{"formula": "ordered Na0.5Li1.5S", "sg": "No. 11", "xc": "HSE", "calculated band gap [eV]": 4.68}
{"formula": "IrSbS", "sg": "Pca21", "xc": "r²SCAN", "calculated band gap [eV]": 1.31}
{"formula": "O4SrTa2", "sg": "No. 59", "xc": "HSE", "calculated band gap [eV]": 1.80}
{"formula": "Mg2O4Pb", "sg": "No. 91", "xc": "HSE", "calculated band gap [eV]": 2.93}
{"formula": "Ac2AuPd5", "sg": "No. 123", "xc": "r²SCAN", "calculated band gap [eV]": 0.00}
{"formula": "As2KLiSi", "sg": "No. 70", "xc": "r²SCAN", "calculated band gap [eV]": 1.41}
{"formula": "Au2BaSe4Sn", "sg": "No. 20", "case": "start: r²SCAN", "xc": "GW (G0W0@r2SCAN)", "calculated band gap [eV]": 1.79}
{"formula": "CuKSe", "sg": "No. 194", "xc": "r²SCAN", "calculated band gap [eV]": 0.61}
{"formula": "Ca8O16PbSn3", "sg": "No. 10", "xc": "HSE", "calculated band gap [eV]": 3.67}
{"formula": "AgAu2InO6Sc2", "sg": "No. 12", "xc": "G0W0 with spin-orbit coupling", "calculated band gap [eV]": 2.35}
{"formula": "O2Si", "sg": "No. 36", "xc": "HSE", "calculated band gap [eV]": 7.63, "observed": "O2Si (quartz, P3121): band gap 9.0 eV (approximate)"}
{"formula": "Sr16PbSn7O32", "sg": "P2/m", "xc": "r2SCANh", "calculated band gap [eV]": 4.03}